Calculations on Au<sub>2</sub>F<sub>8</sub>Sr in I422, tetragonal with DFT (r2SCAN) yield an enthalpy of formation of -2.08 eV atom⁻¹.

With DFT (r2SCAN), we obtain for IrNd<sub>2</sub>P<sub>2</sub> in P6<sub>3</sub>/mmc, hexagonal an enthalpy of formation of -1.43 eV atom⁻¹.

Calculations on Co<sub>3</sub>Mn<sub>7</sub>O<sub>16</sub> in Pm, monoclinic with r²SCAN+U yield an enthalpy of formation of -1.79 eV atom⁻¹.

With DFT (r2SCAN), we obtain for mercuric telluride (HgTe) in P-1, triclinic an enthalpy of formation of -0.14 eV atom⁻¹. In the lab, HgTe (F-43m) shows a formation enthalpy of -33.9 kJ/mol (298 K).

Calculations on BiLaO<sub>6</sub>Ra<sub>2</sub> in P4/mnc, tetragonal with DFT (r2SCAN) yield an enthalpy of formation of -2.55 eV atom⁻¹.

With DFT (r2SCAN), we obtain for BaMnO<sub>2</sub> in P3<sub>1</sub>21, trigonal an enthalpy of formation of -2.43 eV atom⁻¹.

Calculations on BrIV in I4<sub>1</sub>md, tetragonal with r²SCAN+U yield an enthalpy of formation of -0.97 eV atom⁻¹.

With DFT (r2SCAN), we obtain for AuGaLi in Fmmm, orthorhombic an enthalpy of formation of -0.38 eV atom⁻¹.

Calculations on AlCo<sub>2</sub>Si<sub>2</sub> in P-3m1, trigonal with DFT (LDA) yield an enthalpy of formation of -0.67 eV atom⁻¹.

With DFT (r2SCAN), we obtain for LiMgTe<sub>2</sub>Tl in I-4m2, tetragonal an enthalpy of formation of -0.86 eV atom⁻¹.

With HSE06+D3, we obtain for CdHg<sub>4</sub>O<sub>5</sub> in C2, monoclinic an enthalpy of formation of -0.45 eV atom⁻¹.

Calculations on C<sub>2</sub>HfTa in R-3m, rhombohedral with DFT (PBE) yield an enthalpy of formation of -0.80 eV atom⁻¹.

With rev-vdW-DF2, we obtain for Br<sub>4</sub>NaNbO in P1, triclinic an enthalpy of formation of -1.47 eV atom⁻¹.

Calculations on BeMnPd<sub>3</sub> in Pm-3m, cubic with DFT (r2SCAN) yield an enthalpy of formation of -0.24 eV atom⁻¹.

With r²SCAN+U, we obtain for Be<sub>2</sub>MgO<sub>8</sub>P<sub>2</sub> in C2, monoclinic an enthalpy of formation of -2.84 eV atom⁻¹.

With DFT (r2SCAN), we obtain for PaPt<sub>2</sub>Sn<sub>2</sub> in P2<sub>1</sub>/m, monoclinic an enthalpy of formation of -0.63 eV atom⁻¹.